According to HSE06, an Ir_{Ti} center in rutile TiO2 (space group P42/mnm) (charge +2, spin 3/2, about D2h symmetry) has a net unpaired spin on all iridium atoms combined of 1.59 electrons, a net unpaired spin on all oxygen atoms combined of 1.42 electrons and a net unpaired spin on all titanium atoms combined of -0.01 electrons.